First-principles data

- GaAlTe5 (P1): r²SCAN0 (remark: doubtful: it includes the strain energy of another functional's geometry) alloy formation enthalpy from the C2/m parent compounds Al2Te5 and Ga2Te5 0.415 meV per atom